Within one-shot HSE06 on r²SCAN+rVV10 orbitals and geometries, a freestanding (110)-oriented monoclinic ZrO₂ (P21/c) thin film with a thickness of 8 cation layers (3 added O (peroxo) per side per 39 Å² cell) (remark: not checked against measurements; the k-mesh can miss a band edge) is found to have an electron affinity (from the bulk band edge, mean of both faces) of 3.31 eV.